First-principles data

## wurtzite aluminum nitride in P6<sub>3</sub>mc, #186, hydrogen interstitial defect next to an yttrium atom occupying an aluminum lattice site, charge +1, Cs symmetry, local vibrational mode: the 3rd highest of 4, a bend or wag of H across its bond to N
RPBE at r²SCAN's lattice results
harmonic wavenumber: 940 cm-1

## amorphous indium gallium oxide with an atomic In:Ga ratio of 1:5, O atom (bonded to 1 In and 2 Ga at 1.81 to 2.12 Å), defect-free, quenched sample 7
r²SCAN with semicore states results
remark: such values missed their lab check; a learned potential made the glass
quadrupole coupling C_Q of ¹⁷O: 5.08 MHz

## HfO<sub>2</sub>(-111) (monoclinic, hydroxylated, terminal OH 2.3/nm², bridging OH 2.3/nm²), band of the C-F stretch of CF bonded to C and two F (one mode per cell) at the reacting site after the step OH* + CF3COOH → O2CCF3* + H2O, 1.3 nm² cell
r²SCAN+rVV10 results
remark: not checked against measurements; the product may have lower forms
infrared intensity (per cell, field normal to the surface): 120 km/mol

## amorphous InGaZnO_x (In/Ga/Zn molar ratio 2/1/1), Zn atom (bonded to 4 O; 2.72 Å from the defect) at interstitial H (charge -1; as H on metal; nearest metals Ga at 1.6 Å, In at 2.6 Å, Ga at 2.7 Å, Zn at 2.7 Å and Ga at 2.8 Å)
r2SCAN results
remark: not checked against measurements; a learned potential made the glass; usually not the lowest form at this charge; without the cell's charged background, about 0.2 eV higher per unit of positive charge; with the core hole its sign may differ
initial-state Zn 1s binding-energy shift (relative to its element's mean in the defect-free film): 0.05 eV
initial-state Zn 1s binding-energy shift (relative to the same atom without the defect): -0.44 eV